Simulation summary

compound, symmetry, method, result
Pt6Cu5Si, Immm, r2SCAN meta-GGA, CIE 1976 lightness 81; CIELAB a* 1; CIE b* 1; CIELAB chroma 2
ErRuGa3, Pm-3m, r2SCAN meta-GGA, elastic stiffness C11 184 GPa; elastic stiffness C12 95.5 GPa; elastic stiffness C44 86.5 GPa
monoclinic Ag6 Al1 In2, "C2/c, no. 15", r2SCAN meta-GGA, N(E_F) 0.30 per eV per atom
Ra3ZnGe2O8, P-3m1, r2SCAN meta-GGA, principal EFG component V_zz at the Zn site -0.71 ×10²¹ V/m²; asymmetry parameter η of the Zn EFG tensor 0.00; absolute value of the nuclear quadrupole coupling constant of zinc 2.09 MHz; highest Zn NQR frequency 0.626 MHz; principal EFG component V_zz at the Ge site -7.01 ×10²¹ V/m²; asymmetry parameter η of the Ge EFG tensor 0.00
monoclinic Cl2 H2 I2 U1, "C2/m, no. 12", r2SCAN+rVV10 shifted to the HSE06 gap, "refractive index (589 nm, 14° from c) 1.86; index of refraction at 29° to the a-axis for a wavelength of 589 nm 1.90; refractive index at 589 nm for light polarized along b 2.01"
MgRuZn4, Immm, r2SCAN meta-GGA, absolute value of the nuclear quadrupole coupling constant of ruthenium 39.5 MHz; highest Ru NQR frequency 11.1 MHz; principal EFG component V_zz at the Zn site 6.06 ×10²¹ V/m²; asymmetry parameter η of the Zn EFG tensor 0.19; absolute value of the nuclear quadrupole coupling constant of zinc 17.9 MHz; highest Zn NQR frequency 5.32 MHz
monoclinic Ir8 Mn1 Rh2, "C2/m, no. 12", r2SCAN meta-GGA, average QTAIM atomic volume of Mn 9.0 Å3; average QTAIM atomic volume of Rh 12.9 Å3; average QTAIM atomic volume of Ir 14.9 Å3
Ir3Zn, C2/m, r2SCAN meta-GGA, closest Ir–Zn contact distance 2.66 angstrom; d_NN(Ir–Ir) 2.68 angstrom
tetragonal Bi1 O6 Rh1 Ru1, "P42nm, no. 102", HSE06 hybrid DFT, calculated band gap 0.8 eV
CsBaTaSe4, P21/m, r2SCAN+rVV10, per-atom electron population of the occupied Cs(5p) states 6.0; occupied Cs 5p band center relative to the valence band maximum -7.66 eV; per-atom electron population of the occupied Ba(5p) states 6.0; occupied Ba 5p band center relative to the valence band maximum -12.44 eV; per-atom electron population of the occupied Ta(5d) states 3.8; per-atom electron population of the occupied Se(4p) states 4.8
rhombohedral Ag2 Al1 La4 Zn1, "R-3m, no. 166", r2SCAN meta-GGA, wavelength of the reflectance dip 560 nm; dip reflectance 55 %
tetragonal Al2 Au2 La1, "I4/mmm, no. 139", r2SCAN meta-GGA, absorptive part of the interband relative permittivity at 3 eV 11; absorptive part of the interband relative permittivity at 5 eV 7.3
cubic Ba2 In1 O6 Te1, "Fm-3m, no. 225", r2SCAN meta-GGA, average QTAIM atomic volume of Ba 22.6 Å3; average QTAIM atomic volume of In 11.6 Å3; average QTAIM atomic volume of Te 10.3 Å3; average QTAIM atomic volume of O 13.6 Å3
triclinic C12H10BiI3N2, "P-1, no. 2", r2SCAN+rVV10, effective hole mass 8° away from the [011] direction 2.6 m_0; effective hole mass 14° away from the [11−1] direction 6.7 m_0; hole effective mass at 24° from the a* axis 19 m_0
tetragonal Al1 Au4 Mg3, "P4/mmm, no. 123", r2SCAN meta-GGA, absorptive part of the interband relative permittivity at 0.5 eV 35; absorptive part of the interband relative permittivity at 0.75 eV 40; absorptive part of the interband relative permittivity at 1 eV 27; absorptive part of the interband relative permittivity at 1.25 eV 30; absorptive part of the interband relative permittivity at 1.5 eV 34; absorptive part of the interband relative permittivity at 2 eV 18
Sr2AuAl7, P4mm, r2SCAN meta-GGA, CIE 1976 lightness 82; CIELAB a* 1; CIE b* 0.00; CIELAB chroma 1